Calculations on ZrTiMoN3 (I4mm) with SCAN (remark: doubtful: it includes the strain energy of another functional's geometry) yield a formation energy from the elements of -1.36 eV per atom. With PET-OMAD-S (machine-learned potential), we obtain for Zr3Bi2Sb (Cmcm) an average volume per atom of 23.9 Å^3/atom. With evGW0@r²SCAN, we obtain for Se6 Sn2 Te1 (No. 162) a calculated band-gap energy of 0.83 eV. With EAM (force field), we obtain for Al1 Co5 Cu1 (No. 107) (+1.6% biaxial strain parallel to (001)) (remark: doubtful: it relaxed to a cell whose proportions differ from the given one's by over 8%) an average volume per atom of 12.0 Å^3/atom. With PET-OMat-S (machine-learned potential), we obtain for Al4 Co1 Gd1 (No. 63) a formation energy from the elements of -0.51 eV per atom. With GGA-PBEsol, we obtain for Cr2 N1 Pt1 W1 (No. 123) a polycrystalline transverse sound velocity of 3.334 km/s and a Debye temperature Θ_D from the average sound velocity of 483.2 K. Calculations on Co2 Cu1 Sn2 (No. 51) (+0.8% biaxial strain parallel to (100)) with GGA-PBEsol yield an average volume per atom of 15.0 Å^3/atom. Calculations on Br6 Tl2 W1 (No. 225) (-3% (111) biaxial strain, out-of-plane dimension fixed) with GGA-PBEsol yield a calculated band-gap energy of 0.00 eV.